gaseous Cu(acac)(C2H4)⁺, doublet, cation of: (acetylacetonato)(ethylene)copper by ωB97X-D3(BJ) -> Cu-O distance (center to ligand) 2.025 Å, Cu-C distance (center to ligand) 2.054 Å, C2H4-Cu-O angle 135 degrees, O-Cu-O angle 90 degrees
Mg-Hf co-doped wurtzite AlN with 16.7% Mg and 16.7% Hf on the cation sites, zero stress, single Al32Mg8Hf8N48 SQS, lowest-energy unconstrained switching path found, 48 f.u. reversed by HSE06 on r²SCAN+rVV10 geometries (remark: not checked against measurements) -> switching barrier 58.9 meV per formula unit
5-layer stack of WSe2 in AbA CaC AbA BaB AbA stacking, stacking sequence read from the bottom up, capital letters denote anions by HSE06 on r²SCAN+rVV10 geometries (remark: not checked against measurements) -> valence band maximum relative to the vacuum above (at Γ) -5.253 eV, share of the valence band maximum on layer 1 from the bottom 4 %, share of the valence band maximum on layer 2 from the bottom 20 %, share of the valence band maximum on layer 3 from the bottom 38 %, share of the valence band maximum on layer 4 from the bottom 31 %, share of the valence band maximum on layer 5 from the bottom 7 %
NiSi [Pnma], unsupported nanowire of diameter 0.6 nm with its axis along [010], made, 8 atoms/cell, cell formula Ni4Si4 by PBEsol on rescaled r²SCAN geometries -> density of states at the Fermi level 0.743 states/(eV atom)
P_S in a puckered SnS single layer without substrate by dielectric-dependent range-separated hybrid r²SCAN (remark: the defect holds the carrier little better than the perfect sheet does; an unsure charge correction; such values missed their lab check) -> transition level above valence band (+2/+1) 0.04 eV, transition level below conduction band (+2/+1) 3.05 eV, transition level relative to the vacuum level (+2/+1) -5.64 eV
the gas-phase reaction MoOBr4 + SiH4 → Mo(O)HBr3 + SiH3Br by r²SCAN-D4//PBE0-D3(BJ) (remark: not checked against measurements) -> reaction enthalpy at 298 K -17.5 kJ/mol
fluorinated monoclinic ZrO2(-111), with 18.0 F per nm², band of the antisymmetric Zr-F stretch of F bonded to three Zr (mixed with the Zr-F stretch of F bonded to two Zr; 3 modes per cell), 1.3 nm² surface cell by rev-vdW-DF2 (remark: such values missed their lab check in r2SCAN+rVV10) -> harmonic wavenumber (intensity-weighted mean) 504 cm-1
gas-phase reaction ReBr6 → ReBr5 + Br by a collision-limit estimate on CCSD(T)//PBE0-D3(BJ) (remark: not checked against measurements; spin-orbit coupling is treated only roughly; the program warned about an electronic state) -> log10 of an upper bound on the high-pressure rate constant in s⁻¹ (200 °C) 11.9, log10 of an upper bound on the high-pressure rate constant in s⁻¹ (300 °C) 12.8
the reaction cyclo[C(CH2CH3)(O)CCHCHCH]* + O* → cyclo[C(CH2CH3)(O)CCCHCH]* + OH* on Ru(10-15) by r²SCAN+rVV10//rev-vdW-DF2 (remark: not checked against measurements) -> reaction energy (each species adsorbed separately) 0.17 eV
ZrO2 in the tetragonal P42/nmc structure with Mg replacing 6.25% of the cations, charge-balanced by vacancies on 3.12% of the O sites, σ = 0, single SQS configuration, Zr30Mg2O62 by r²SCAN+rVV10 (remark: this method missed its lab check) -> mean static permittivity (at fixed strain) 40.2, lowest principal static permittivity (at fixed strain) 20.7, middle principal static permittivity (at fixed strain) 49.3, highest principal static permittivity (at fixed strain) 50.7
ordered Hf0.5Zr0.5O2 [Pc], silver-on-hafnium substitution (Ag(Hf)), ordered alloy, ground-state structure in each charge state by DFT-HSE06 (remark: the supercell may bias an open shell's anisotropy; not checked against measurements) -> lowest principal value of the elastic dipole (positive if it expands the crystal) (charge -2, Fermi level at the valence band top) 3.7 eV, middle principal value of the elastic dipole (positive if it expands the crystal) (charge -2, Fermi level at the valence band top) 8.7 eV, highest principal value of the elastic dipole (positive if it expands the crystal) (charge -2, Fermi level at the valence band top) 14.1 eV
an O vacancy with added N near the interface of amorphous Al2O3 on amorphous In3GaZn2O8, 0.6 Å into the amorphous In3GaZn2O8 from interface 2 by DFT-HSE06 (remark: one site in one model; the glass itself may hold the carrier; this method missed its lab check) -> transition level above valence band of amorphous In3GaZn2O8 (+1/0) 1.66 eV, transition level above valence band of amorphous In3GaZn2O8 (0/-1) 1.72 eV
AlAs, boron-on-arsenic substitution (B(As)) by r²SCAN with HSE06 band edges + a polaron self-interaction correction (remark: may be too deep) -> transition level above valence band (-1/-2) 0.98 eV, transition level below conduction band (-1/-2) 1.11 eV
dissociation of adsorbed CH3OH to adsorbed CH3 and OH on Sc/Si-terminated ScSi(010) (c < a < b setting) by RPBE//rev-vdW-DF2 (remark: the program warned about an electronic state) -> activation barrier from the adsorbed reactant 0.96 eV
amorphous In2O3 (a-In2O3), In atom (bonded to 6 O at 2.06 to 2.32 Å), pristine structure from quench run 3 by r²SCAN with semicore states (remark: such values missed their lab check, which had only other elements; a learned potential made the glass) -> quadrupole coupling C_Q of ¹¹⁵In -285 MHz
H_i defect in amorphous Ga-Zn oxide, cation ratio Ga:Zn = 2:1, 168-atom cell, configuration 2 by HSE06 (relaxed in HSE06) (remark: a learned potential made the glass; not checked against measurements; the RPA puts such levels lower in energy) -> transition level below conduction band (+1/-1, between each charge's most stable site, counting only the hydride at -1) -0.35 eV, transition level below conduction band (+1/-1, between each charge's most stable site) 0.07 eV
C dangling bond back-bonded to three Si atoms near the SiO2/4H-SiC(11-20) interface, 0.9 Å into the 4H-SiC from interface 2, Fermi level at the VBM of 4H-SiC, against H2 molecules by HISS (remark: one site in one model; not checked against measurements) -> formation energy from the H-passivated site (charge +1) 2.11 eV, formation energy from the H-passivated site (charge 0) 2.07 eV, formation energy from the H-passivated site (charge -1) 4.47 eV
RuSi [Pm-3m], 0.2 at.% Ru-rich by PBEsol + transition-state theory with r²SCAN vibrations (remark: the same calculation in r2SCAN missed its lab check on diffusion in compounds; a lower path may exist) -> Arrhenius activation energy at 300 °C of the net-transport (not tracer) diffusivity of Si 1.99 eV, log10 of the net-transport (not tracer) diffusivity of Si in cm²/s at 100 °C -30.4, log10 of the net-transport (not tracer) diffusivity of Si in cm²/s at 300 °C -21.0, log10 of the net-transport (not tracer) diffusivity of Si in cm²/s at 400 °C -18.4
Mg-Hf co-doped wurtzite AlN with 12.5% Mg and 12.5% Hf on the cation sites, σ = 0, single SQS configuration, Al36Mg6Hf6N48 by r²SCAN+rVV10 (remark: this method missed its lab check) -> electromechanical coupling kt² 18.5 %
HfO2(-111) (monoclinic, hydroxylated, 2.3 terminal OH nm⁻² + 2.3 bridging OH nm⁻²), Hf atom (in C7H12HfNO; bonded to O, N and 5 C, and to 2 O of the surface) of the adsorbed product of the step O-Hf(C5H5)(NMe2)2* + H2O → O-Hf(C5H5)(NMe2)(OH)* + HNMe2 (earlier: HfCp(NMe2)3 binds at O-H and loses NMe2 as HNMe2), adsorbed at an areal density of 0.76/nm² by r²SCAN ΔSCF on r²SCAN+rVV10 geometries (remark: its lab check passed, but had no case like this; its calibration, in a metal, may not carry over; the product may have lower forms; less sure for a transition metal in a compound) -> core-level Hf 4f7/2 binding energy (from the vacuum level of the adsorbate-free surface, calibrated to one measured line) 21.22 eV
amorphous In-Ga-Zn-O (In:Ga:Zn = 2:2:1), O atom (bonded to 2 In and 1 Ga; 3.28 Å from the defect) at interstitial H (charge +1; as a hydroxyl; nearest metals Ga at 2.4 Å, In at 2.5 Å, Zn at 2.8 Å, Ga at 2.9 Å and In at 3.4 Å) by DFT-r2SCAN (remark: not checked against measurements; a learned potential made the glass; without the cell's charged background, about 0.2 eV higher per unit of positive charge; with the core hole its sign may differ) -> initial-state O 1s binding-energy shift (relative to its element's mean in the defect-free film) -0.62 eV, initial-state O 1s binding-energy shift (relative to the same atom without the defect) 0.01 eV
non-crystalline Si3N4, reaction Si-N + NH3 → Si-NH2 + H-N of one molecule with one Si-N bond, local geometry of one bond selected for a low transition state: length 1.8 Å, Si–N–Si angles involving it 114° and 115°, 4 N nearest neighbours at the attacked Si, 3 Si at the leaving N by transition-state theory on r²SCAN+rVV10 (remark: not checked against measurements; a learned potential made the glass; other bonds change too; may be several orders of magnitude too high; includes the molecule's move from another atom, where it may react more easily; the attacked bond doesn't fully break; no tunnelling or back reaction) -> log10 of the rate constant in s⁻¹ (once the molecule is beside the bond, 25 °C) -13.7
amorphous In-Ga-Zn-O (In:Ga:Zn = 5:1:3), O atom (bonded to 2 In, 1 Ga and 1 Zn; 2.82 Å from the defect) at an O vacancy holding two H (charge +2; as one H on metal and a hydroxyl; the missing O was bonded to 3 In and 1 Ga; nearest metals Ga at 1.8 Å, In at 2.3 Å, In at 2.3 Å, In at 2.3 Å and In at 3.5 Å) by HSE06 on r²SCAN geometries (remark: such values missed their lab check; a learned potential made the glass) -> quadrupole coupling C_Q of ¹⁷O 2.40 MHz
polar Pca2₁ ZrO2 with cation-site fractions of 3.12% Lu and 3.12% Ta, σ = 0, single SQS configuration, Zr30LuTaO64 by r²SCAN+rVV10 -> mean Bader charge of Lu 2.22 e, mean Bader charge of Zr 2.69 e, mean Bader charge of Ta 3.04 e, mean Bader charge of O -1.34 e